First-principles data

RhZn [Pm-3m, No. 221] by DFT-r2SCAN -> energy of formation -0.44 eV/atom
HfTa3Ga2 [Fmm2, No. 42] by DFT-r2SCAN -> energy of formation -0.36 eV/atom
Ni2CoS3 [P3m1, No. 156] by DFT-r2SCAN -> energy of formation -0.43 eV/atom
V11Ru [Immm] by DFT-r2SCAN -> energy of formation -0.13 eV/atom
beryllia (BeO) [Pm-3n, No. 223] by DFT-r2SCAN -> energy of formation -2.86 eV/atom; vs observed: BeO (P63mc): formation enthalpy = -608.6 kJ/mol (298 K)
Fe8Co2Si [C2/m, No. 12] by DFT-r2SCAN -> energy of formation -0.12 eV/atom
PaON [F-43m, No. 216] by DFT-r2SCAN -> energy of formation -3.01 eV/atom
C10H8Br2CdCl2N2 [P21/c, No. 14] by r²SCAN+rVV10 -> energy of formation -0.16 eV/atom
Pd4Pt3Ag2 [C2/m, No. 12] by DFT-r2SCAN -> energy of formation 0.01 eV/atom
RbAuH2 [I4/mcm] by DFT-r2SCAN -> energy of formation -0.31 eV/atom
Ta2Fe3Pt [P63/mmc, No. 194] by DFT-r2SCAN -> energy of formation -0.21 eV/atom
SrCu3Sb2 [C2/m, No. 12] by DFT-r2SCAN -> energy of formation -0.38 eV/atom
Ni5InSb [P4/mmm] by DFT-r2SCAN -> energy of formation -0.05 eV/atom
C15H11AsOS2 [Cc, No. 9] by r²SCAN+rVV10 -> energy of formation 0.04 eV/atom
Sr2TeS [R-3m, No. 166] by r²SCAN+rVV10 -> energy of formation -2.22 eV/atom
CaRh2IrGa4 [R-3m] by DFT-r2SCAN -> energy of formation -0.61 eV/atom
Ti6FeSb2 [P-62m, No. 189] by DFT-r2SCAN -> energy of formation -0.39 eV/atom
LaNiGe3 [Cmmm, No. 65] by DFT-r2SCAN -> energy of formation -0.63 eV/atom
Ra2ScIrO6 [Fm-3m, No. 225] by DFT-r2SCAN -> energy of formation -2.54 eV/atom
Ti4SnTe8 [R-3m, No. 166] by r²SCAN+rVV10 -> energy of formation -0.70 eV/atom
Zr2V3Fe [R-3m] by DFT-r2SCAN -> energy of formation -0.05 eV/atom
MgFeAs2O7 [P21/c, No. 14] by r²SCAN+U -> energy of formation -1.83 eV/atom
SnSb3Te6 [Cm, No. 8] by r²SCAN+rVV10 -> energy of formation -0.15 eV/atom
Ti3ZnIn2 [P4/mmm] by DFT-r2SCAN -> energy of formation -0.26 eV/atom
Cr3N [C2221] by DFT-r2SCAN -> energy of formation -0.27 eV/atom
LiTlFe2I8 [C2/m, No. 12] by r²SCAN+U+rVV10 -> energy of formation -0.49 eV/atom
Y3MgZn8 [R3m] by DFT-r2SCAN -> energy of formation -0.33 eV/atom
CaTiPt2Al [I-4m2, No. 119] by DFT-r2SCAN -> energy of formation -1.01 eV/atom
LaMg4Rh2 [P42/mnm, No. 136] by DFT-r2SCAN -> energy of formation -0.45 eV/atom
Ho2Te4O11 [C2/c, No. 15] by DFT-r2SCAN -> energy of formation -2.01 eV/atom
potassium hexafluoroiodate (KIF6) [R-3, No. 148] by DFT-r2SCAN -> energy of formation -2.02 eV/atom
TlBaVF6 [P3m1] by r²SCAN+U -> energy of formation -3.30 eV/atom